We ran PW91 on beta-tin Si and found that its density of electronic states g(E) within roughly 0.2 eV on either side of the Fermi level is 0.358 states/eV per atom and its Fermi-surface average of v_F is 12.71 10⁵ m/s.

When VTaC2 (space group #160) (in the unit cell of TaSiC2) is calculated with r2SCAN, the density of electronic states g(E) within roughly 0.2 eV on either side of the Fermi level is 0.464 states/eV per atom and the Fermi-surface average of v_F is 3.979 10⁵ m/s.

We ran PBE on AlMgSi (space group #129) and found that its density of electronic states g(E) within roughly 0.2 eV on either side of the Fermi level is 0.376 states/eV per atom.

We ran LDA on Cu2TaTi (space group #187) and found that its density of electronic states g(E) within roughly 0.2 eV on either side of the Fermi level is 1.031 states/eV per atom.

We ran LDA (VWN) on Ti2CGe MAX phase (space group #194) (remark: doubtful) and found that its density of electronic states g(E) within roughly 0.2 eV on either side of the Fermi level is 0.396 states/eV per atom.

When PtWSi (space group #216) is calculated with RPBE, the density of electronic states g(E) within roughly 0.2 eV on either side of the Fermi level is 1.250 states/eV per atom and the Fermi-surface average of v_F is 2.706 10⁵ m/s.

When Au (space group #225) is calculated with r2SCAN, the density of electronic states g(E) within roughly 0.2 eV on either side of the Fermi level is 0.271 states/eV per atom, the Fermi-surface average of v_F is 14.21 10⁵ m/s, the direction-averaged Drude plasma frequency is 9.142 eV and the mean ρ_0 × λ over crystal directions is 8.511 10⁻¹⁶ Ω m². Experimentally, Au (Fm-3m) has a plasma energy of 9 eV (Drude, interband term separate).

When Al2InP2Sb (space group #156) (in the unit cell of InAl2P2As) is calculated with PBEsol, the density of electronic states g(E) within roughly 0.2 eV on either side of the Fermi level is 0.168 states/eV per atom.

We ran PBEsol on MoWCSi (space group #156) and found that its density of electronic states g(E) within roughly 0.2 eV on either side of the Fermi level is 0.344 states/eV per atom, its Fermi-surface average of v_F is 4.411 10⁵ m/s, its G_VRH is 172.9 GPa, its polycrystalline Young's modulus (Hill) is 432.0 GPa, its c11 is 450.2 GPa and its c12 is 178.0 GPa.

We ran PBEsol on Pt2Ga3 (space group P-3m1) and found that its density of electronic states g(E) within roughly 0.2 eV on either side of the Fermi level is 0.228 states/eV per atom, its direction-averaged Drude plasma frequency is 5.120 eV, its ħω_p,ab is 5.592 eV, its free-carrier plasma energy in the c direction is 4.012 eV, its mean ρ_0 × λ over crystal directions is 16.99 10⁻¹⁶ Ω m² and its ρλ figure of merit for basal-plane transport is 14.70 10⁻¹⁶ Ω m².

We ran r2SCAN on Sc2MgC2 (space group #164) and found that its density of electronic states g(E) within roughly 0.2 eV on either side of the Fermi level is 0.045 states/eV per atom.

We ran PBEsol on B2 VRu (space group Pm-3m) and found that its density of electronic states g(E) within roughly 0.2 eV on either side of the Fermi level is 1.533 states/eV per atom, its Fermi-surface average of v_F is 3.140 10⁵ m/s, its G_VRH is 85.44 GPa, its polycrystalline Young's modulus (Hill) is 232.4 GPa, its c11 is 356.9 GPa and its c12 is 236.8 GPa.